First-principles data

At the HSE06 level, Ir on Ga's site in wurtzite GaN in P63mc (charge +1, spin 1/2, about Cs symmetry, nucleus: Ir with 4 N at 1.97 to 2.00 Å, part of the defect and with the most spin) (remark: transition-metal guests' couplings missed their lab check; much of the isotropic part may be the PAW potential's error; the PAW potential made test molecules' isotropic parts too large; the orbital term is left out, and may be large; the isotropic part lacks core polarization; in a test radical the isotropic part was over 25% off the all-electron value) shows a smallest-magnitude principal component of the Ir-193 HFC tensor of -19.7 MHz, an intermediate-magnitude principal component of the Ir-193 HFC tensor of -71.1 MHz and a principal ¹⁹³Ir hyperfine coupling constant (largest in magnitude) of -116 MHz.

According to r2SCAN on PBEsol geometries, randomly placed interstitial H atoms in scandium trialuminide in Pm$\bar{3}$m (12.0 per 100 lattice sites, initial site selected by a machine-learning potential) (remark: the interstitials may not be on their most stable site) has a ΔE per interstitial on starting from the DFT-chosen site rather than the original one of 0.03 eV.